DFT results

perovskite VKF$_{3}$ [Pm$\bar{3}$m] by DFT-HSE06 -> size of the largest magnetic moment inside any vanadium atomic sphere 2.26 μ_B
MnTl$_{3}$NaCl$_{6}$ [R$\bar{3}$c] by DFT-HSE06 -> size of the largest magnetic moment inside any manganese atomic sphere 4.50 μ_B
NaZn(CO3)2 [R-3] by DFT-HSE06 -> size of the largest magnetic moment inside any oxygen atomic sphere 0.11 μ_B
VTlCs$_{2}$F$_{6}$ [R$\bar{3}$m] by DFT-HSE06 -> size of the largest magnetic moment inside any vanadium atomic sphere 1.55 μ_B
Be$_{2}$AgCl$_{6}$ [C2/c] by DFT-HSE06 -> size of the largest magnetic moment inside any silver atomic sphere 0.40 μ_B, size of the largest magnetic moment inside any chlorine atomic sphere 0.14 μ_B
FeNaK$_{2}$O$_{3}$ [Cmme] by DFT-HSE06 -> size of the largest magnetic moment inside any iron atomic sphere 3.70 μ_B, size of the largest magnetic moment inside any oxygen atomic sphere 0.20 μ_B
Fe$_{3}$Na$_{7}$O$_{8}$ [P$\bar{1}$] by DFT-HSE06 -> size of the largest magnetic moment inside any iron atomic sphere 3.71 μ_B, size of the largest magnetic moment inside any oxygen atomic sphere 0.23 μ_B
InFeLa$_{2}$O$_{6}$ [P2$_{1}$/c] by DFT-HSE06 -> size of the largest magnetic moment inside any iron atomic sphere 4.05 μ_B, size of the largest magnetic moment inside any oxygen atomic sphere 0.10 μ_B
Ruddlesden-Popper Mn$_{2}$K$_{3}$F$_{7}$ by DFT-HSE06 -> size of the largest magnetic moment inside any manganese atomic sphere 4.23 μ_B
VAlY$_{2}$O$_{6}$ [P2$_{1}$/c] by DFT-HSE06 -> size of the largest magnetic moment inside any vanadium atomic sphere 1.50 μ_B
NH4Fe(HPO3)2 [P63mc] by DFT-HSE06 -> size of the largest magnetic moment inside any iron atomic sphere 4.12 μ_B
C28H28CuN2O8 [P-1] by DFT-HSE06 -> size of the largest magnetic moment inside any copper atomic sphere 0.74 μ_B
KPt(PO4)2 [P-3] by DFT-HSE06 -> size of the largest magnetic moment inside any platinum atomic sphere 0.29 μ_B
Ni4SnSe8 [F-43m] by DFT-HSE06 -> size of the largest magnetic moment inside any nickel atomic sphere 1.14 μ_B, size of the largest magnetic moment inside any selenium atomic sphere 0.15 μ_B
Pd$_{2}$CuO$_{5}$ [C2/c] by DFT-HSE06 -> size of the largest magnetic moment inside any copper atomic sphere 0.70 μ_B
NaCeVF6 [P-31c] by DFT-HSE06 -> size of the largest magnetic moment inside any vanadium atomic sphere 2.26 μ_B, size of the largest magnetic moment inside any cerium atomic sphere 0.94 μ_B
Fe$_{3}$CoBi$_{4}$O$_{12}$ [P1] by DFT-HSE06 -> size of the largest magnetic moment inside any iron atomic sphere 3.94 μ_B, size of the largest magnetic moment inside any cobalt atomic sphere 2.97 μ_B, size of the largest magnetic moment inside any oxygen atomic sphere 0.16 μ_B
YCrGeO5 [Pbam] by DFT-HSE06 -> size of the largest magnetic moment inside any chromium atomic sphere 2.40 μ_B
TiMg$_{2}$NaF$_{8}$ [Cmmm] by DFT-HSE06 -> size of the largest magnetic moment inside any titanium atomic sphere 0.72 μ_B
Ti$_{2}$GdO$_{5}$ [Pbam] by DFT-HSE06 -> size of the largest magnetic moment inside any gadolinium atomic sphere 6.89 μ_B, size of the largest magnetic moment inside any titanium atomic sphere 0.61 μ_B
VCs$_{2}$IBr$_{5}$ [I4mm] by DFT-HSE06 -> size of the largest magnetic moment inside any vanadium atomic sphere 1.06 μ_B
Pt$_{3}$HoBa$_{4}$O$_{12}$ [C2/m] by DFT-HSE06 (remark: 4f moments left out) -> size of the largest magnetic moment inside any platinum atomic sphere 0.14 μ_B, size of the largest magnetic moment inside any oxygen atomic sphere 0.11 μ_B
V$_{4}$O$_{7}$ [P$\bar{1}$] by DFT-HSE06 -> size of the largest magnetic moment inside any vanadium atomic sphere 1.46 μ_B
Co$_{2}$BaN$_{2}$ [I4/mcm] by DFT-HSE06 -> size of the largest magnetic moment inside any cobalt atomic sphere 1.81 μ_B
AuNa$_{2}$TeI$_{6}$ [P1] by DFT-HSE06 -> size of the largest magnetic moment inside any tellurium atomic sphere 0.36 μ_B
Hg$_{2}$AgK$_{3}$F$_{9}$ [P$\bar{3}$m1] by DFT-HSE06 -> size of the largest magnetic moment inside any silver atomic sphere 0.52 μ_B
Nb$_{4}$Mn$_{6}$MgO$_{18}$ [P3] by DFT-HSE06 -> size of the largest magnetic moment inside any manganese atomic sphere 4.22 μ_B
MnCoTeO$_{6}$ [P4$_{2}$nm] by DFT-HSE06 -> size of the largest magnetic moment inside any manganese atomic sphere 2.77 μ_B, size of the largest magnetic moment inside any cobalt atomic sphere 2.57 μ_B
CeK$_{3}$Cl$_{6}$ [R$\bar{3}$] by DFT-HSE06 -> size of the largest magnetic moment inside any cerium atomic sphere 0.98 μ_B
MoAc$_{2}$LiO$_{6}$ [P2$_{1}$/c] by DFT-HSE06 -> size of the largest magnetic moment inside any molybdenum atomic sphere 0.50 μ_B
RuKCs$_{2}$O$_{4}$ [I$\bar{4}$] by DFT-HSE06 -> size of the largest magnetic moment inside any ruthenium atomic sphere 0.49 μ_B
MnCu$_{3}$O$_{6}$ [P2$_{1}$/c] by DFT-HSE06 -> size of the largest magnetic moment inside any manganese atomic sphere 2.61 μ_B, size of the largest magnetic moment inside any copper atomic sphere 0.49 μ_B